Computed values

Q: What does rev-vdW-DF2 give for the band of the Si-H stretch of SiH bonded to two Cl and Si (one mode per cell) at the reacting site after the step SiH2Cl2(g) → SiHCl2* + H* (at two bonded surface atoms (bare Si and bare Si)) on otherwise H-covered Si(110) (1.3 nm² cell) (remark: not checked against measurements; the product may have lower forms)?
A: The infrared intensity (per cell, field normal to the surface) is 0.0 km/mol.